Simulation summary

According to G0W0 with spin-orbit coupling, orthorhombic Sr23MgHf4O32 (space group Cmmm) has a calculated band gap of 5.8 eV. At the r2SCAN+U level, FeZrF6 (space group P-1) shows a calculated band gap of 3.2 eV. According to HSE06, LiTiNbO5 (space group Pnma) has a calculated band gap of 4.4 eV. At the GW (G0W0 from r2SCAN) level, monoclinic P4S4 (space group P2_1/c) (start: r²SCAN) shows a calculated band gap of 3.2 eV. At the HSE06 level, monoclinic Ba24Cr7O44(SO4) (space group Cm) shows a calculated band gap of 1.9 eV. According to HSE06, orthorhombic CdZn4Te4S (space group Imm2) has a calculated band gap of 1.9 eV. At the PBE0 level, alpha-Ga2O3 (space group R-3c) shows a calculated band gap of 5.4 eV. As measured, it has a band gap of 5.1 eV (α, corundum). According to evGW0, 2H-WSe2 has a calculated band gap of 1.5 eV. Experiment gives it a band gap of 1.2 eV (layer-type). At the HSE06 level, CaYO2(O2) (space group Cm) shows a calculated band gap of 2.1 eV. At the HSE06 level, SrBi2 (space group P21/m) shows a calculated band gap of 0.0 eV. According to r2SCANh, Ca7Cu16MgS16 (space group P-3m1) has a calculated band gap of 2.1 eV. At the r2SCAN level, orthorhombic La3Pd3Cu2 (space group Cmcm) shows a calculated band gap of 0.0 eV.